When Ge at the Σ5 (310)[001] symmetric tilt grain boundary in bcc Mo (most stable interstitial site, one solute atom per 0.78 nm²) is calculated with DFT (r2SCAN) (remark: this method missed its lab check), the segregation energy relative to a substitutional site in bulk Mo (negative = favorable segregation) is 0.44 eV.